Computed values

compound	case	method	remark	E_seg(Be) vs. slab center, negative means segregation is favored [eV per Be]
a free-standing (001) film of 6 cation layers cut from polar orthorhombic (Pca21) Hf0.5Zr0.5O2	polar axis c, Hf and Zr in alternate planes, 1×2 cell, with 2 × (OH⁻ added on the positive face and H⁺ added on the negative face), doped with 1 Be for Hf and 1 O vacancy per 53 Å² cell, dopants in the outermost cation layer at the polarization's positive face	PBEsol on r2SCAN+rVV10 geometries	the same calculation in r2SCAN+rVV10 missed its lab check; includes a lasting rearrangement of the host; the doped film is only metastable with the dopants in the middle; includes a rearrangement of a face with the dopants in the middle	-1.063
m-HfO2 (001) slab in vacuum (P21/c, 6 cation layers)	2×1 surface cell, unpassivated surfaces, 1 Be_Hf and 1 V_O per 53 Å² supercell, dopants in the first (outermost) cation layer	PBEsol on r2SCAN+rVV10 geometries	the same calculation in r2SCAN+rVV10 missed its lab check; the doped film is only metastable with the dopants in the middle	-2.332